* aminated (001) surface of monoclinic HfO$_{2}$ with 3.8 bridging NH$_{2}$ and 3.8 bridging OH groups per nm², surface Hf atom (bonded to 6 O, and to O of the adsorbate; 1.6 Å below the adsorbate-free surface's top heavy atom) beside reacted HCOOH (split into CHO2 (on Hf) and H (on N)), θ = 0.95 nm⁻²: PBEsol ΔSCF on r2SCAN+rVV10 geometries (remark: its lab check passed, but had no case like this; the surface is metastable, as it has a lower form; its calibration, in a metal, may not carry over; other products may be lower; less sure for a transition metal in a compound) Hf 4f7/2 BE (vs. E$_{vac}$ of the adsorbate-free surface, one-point calibration to experiment) 20.51 eV